Task: estimate the ωB97X-D3(BJ) result for gaseous MoSF3 (name: trifluorosulfidomolybdenum).
Answer: interatomic distance d(Mo-S) 2.073 Å, Mo(center)–F(ligand) distance 1.839 Å, smallest angle between two Mo–F bonds at the same Mo atom 104 degrees, largest F–Mo–F bond angle 118 degrees, smallest ∠(F–Mo–S) 106 degrees and maximum F-Mo-S angle 119 degrees

Task: estimate the ωB97X-D3(BJ) result for gaseous MoSCl2 (name: dichlorosulfidomolybdenum).
Answer: interatomic distance d(Mo-S) 2.060 Å, Mo(center)–Cl(ligand) distance 2.252 Å, ∠Cl–Mo–Cl 123 degrees and Cl–Mo–S valence angle 119 degrees

Task: estimate the ωB97X-D3(BJ) result for gaseous MoSCl4⁺ (doublet, rearranged, cation of: tetrachlorosulfidomolybdenum).
Answer: interatomic distance d(Mo-S) 2.178 Å and minimum Mo-Cl distance 2.165 Å